HSE06 hybrid DFT predicts that Mg on Hf's site next to a vacancy of O in HfO2 (Pca21) (charge +1, spin 1/2, on the O site with 3 Hf at a mean 2.10 Å, about C1 symmetry, nucleus: O with 4 Hf at 2.14 to 2.21 Å, 2.69 Å from the atom with the most spin) (remark: this charge is never the stable one; the electron may be partly the host's own) has a principal ¹⁷O hyperfine value (smallest in size) of 0.16 MHz, a principal ¹⁷O hyperfine value (middle in size) of 0.20 MHz, a principal ¹⁷O hyperfine value (largest in size) of -13.6 MHz and a core-polarization part of the isotropic ¹⁷O hyperfine coupling of 3.55 MHz.

HSE06 hybrid DFT gives Mo on Al's site in alpha-Al2O3 (R-3c) (charge 0, spin 3/2, about C3 symmetry, nucleus: O with 3 Al at 1.82 to 1.97 Å and 1 Mo at 2.03 Å, 2.03 Å from the atom with the most spin, mean of 3 alike) a principal ¹⁷O hyperfine value (smallest in size) of -1.59 MHz, a principal ¹⁷O hyperfine value (middle in size) of -3.29 MHz, a principal ¹⁷O hyperfine value (largest in size) of 3.89 MHz and a core-polarization part of the isotropic ¹⁷O hyperfine coupling of 2.02 MHz.